adsorbate-free Ta (110) facet, surface Ta atom (bonded to 10 Ta, and to 2 F of the adsorbate; level with the adsorbate-free surface's top heavy atom) beside reacted WF6 (split into F4W (on Ta) and 2 × F (on Ta)), coverage 0.81 per nm² by r²SCAN+rVV10 (remark: other products may be lower) -> length of the shortest tantalum–tantalum bond 2.79 Å, length of the longest tantalum–tantalum bond 3.30 Å, length of the shortest tantalum–fluorine bond to the adsorbate 2.17 Å, max. Ta-F bond length (substrate-adsorbate) 2.20 Å